| crystal | symmetry | functional | result |
|---|---|---|---|
| Co3Ni2Ir4 | No. 12 | r2SCAN meta-GGA | field gradient Vzz (Ni) 1.54 ×10²¹ V/m²; field gradient's asymmetry (Ni) 0.38; quadrupole coupling size (Ni) 6.05 MHz; highest NQR line (Ni) 3.10 MHz |
| MnPd8Zn2 | No. 71 | r2SCAN meta-GGA | field gradient Vzz (Mn) 0.90 ×10²¹ V/m²; field gradient's asymmetry (Mn) 0.21; quadrupole coupling size (Mn) 7.18 MHz; highest NQR line (Mn) 2.13 MHz; field gradient Vzz (Zn) -0.87 ×10²¹ V/m²; field gradient's asymmetry (Zn) 0.90 |
| Tl2ZnSnTe4 | No. 121 | r2SCAN+rVV10 | field gradient Vzz (Tl) 2.76 ×10²¹ V/m²; field gradient's asymmetry (Tl) 0.21; field gradient Vzz (Zn) -0.053 ×10²¹ V/m²; field gradient's asymmetry (Zn) 0.00; quadrupole coupling size (Zn) 0.157 MHz; highest NQR line (Zn) 0.047 MHz |
| C3H7O2N | No. 2 | r2SCAN+rVV10 | field gradient Vzz (N) -7.37 ×10²¹ V/m²; field gradient's asymmetry (N) 0.37; quadrupole coupling size (N) 3.64 MHz; highest NQR line (N) 3.07 MHz |
| Y3Mg3PtCuAu | P-6 | r2SCAN meta-GGA | field gradient Vzz (Cu) 0.79 ×10²¹ V/m²; field gradient's asymmetry (Cu) 0.00; quadrupole coupling size (Cu) 4.23 MHz; highest NQR line (Cu) 2.11 MHz |
| BaLaInS4 | No. 11 | r2SCAN+rVV10 | field gradient Vzz (Ba) -7.33 ×10²¹ V/m²; field gradient's asymmetry (Ba) 0.28; quadrupole coupling size (Ba) 41.8 MHz; highest NQR line (Ba) 21.2 MHz; field gradient Vzz (La) -11.4 ×10²¹ V/m²; field gradient's asymmetry (La) 0.97 |
| Sc4PdAg2Ga | No. 166 | r2SCAN meta-GGA | field gradient Vzz (Ga) -1.05 ×10²¹ V/m²; field gradient's asymmetry (Ga) 0.00; quadrupole coupling size (Ga) 4.32 MHz; highest NQR line (Ga) 2.16 MHz |
| CaZnSi | P63/mmc | r2SCAN meta-GGA | field gradient Vzz (Ca) -0.15 ×10²¹ V/m²; field gradient's asymmetry (Ca) 0.00; quadrupole coupling size (Ca) 0.153 MHz; highest NQR line (Ca) 0.033 MHz; field gradient Vzz (Zn) 12.0 ×10²¹ V/m²; field gradient's asymmetry (Zn) 0.00 |